First-principles data

| Crystal | Symmetry | Case | Theory | Longest N bond length in the first coordination shell [Å] | Perpendicular strain ε⊥ along the (001) normal [%] |
|---|---|---|---|---|---|
| YSc4N5 | No. 71 | biaxial ε∥ = +1.5%, (001) plane | PBE | 2.384 | -0.659 |